1. Ca2Pd3AuSi4 in P-4m2, (113) surface: DFT (r2SCAN) specific surface energy 1.16 J/m²
2. Ca2ScPt7As3 in I-4m2, (001) surface: RPBE (remark: on the Ca side of (001)) activation barrier E_a for dissociating gaseous O2 on the surface, calculated with the RPBE functional 0.00 eV
3. Ba2ZnN2 in I4/mmm: DFT (r2SCAN) bulk elastic modulus 58 GPa
4. CuPtSbS2 in No. 36: r2SCAN+rVV10 ΔE_f -0.46 eV per atom
5. Ni3In intermetallic in No. 194: r2SCAN+rVV10 bulk elastic modulus 175 GPa
6. samarium chromium boride (SmCrB4) in No. 55: r2SCAN+rVV10 bulk elastic modulus 201 GPa
7. CuSbSe in No. 62, (011)-oriented surface: DFT (r2SCAN) workfunction 4.84 eV
8. copper cadmium gallium sulfide (CuCdGaS3) in No. 8: DFT (r2SCAN) ρ 4.58 g/cm3, energy relative to competing phases 28 meV per atom, cohesive energy 3.48 eV per atom